r2SCAN predicts that magnesium monoxide in F-43m (temperature: 300) has a c-axis lattice thermal conductivity at 300 K from the Boltzmann transport equation with r2SCAN of 126.69 W/(m·K) and a r2SCAN lattice thermal conductivity to linear CTE ratio κ_L/α at 300 K of 23.77 MW/m. In the lab, MgO (Fm-3m) shows a thermal conductivity of 37.7 W/(m K) (298 K).

r2SCAN gives platinum selenide (PtSe) in P4_2/m (temperature: 300) a c-axis lattice thermal conductivity at 300 K from the Boltzmann transport equation with r2SCAN of 15.14 W/(m·K) and a r2SCAN isotope effect P = (κ_pure − κ_nat)/κ_nat on the lattice thermal conductivity at 300 K of 1.7 %.